Calculated properties

PBE+U gives SrTlMnO3 (space group Cmce) an atomic volume of 16.9 Å³/atom.